At the MACE-MPA-0 (machine-learned potential) level, C4 Si2 V1 W1 (P3m1, No. 156) shows a c44 of 28.88 GPa, a Poisson's ratio (Hill) of 0.388, a longitudinal acoustic velocity (polycrystalline average) of 6.286 km s⁻¹, a vt (polycrystal) of 2.687 km s⁻¹ and a θD from elastic constants of 405.1 K.

At the HSE06 level, Cu1 Ni1 Rh1 Si1 (F-43m, No. 216) (remark: doubtful: a missing or small moment may come from starting with too little spin, or none) shows an electronic DOS in a window of about ±0.2 eV centered on the Fermi energy of 0.392 states/eV per atom and an average vF of 5.802 10⁵ m/s.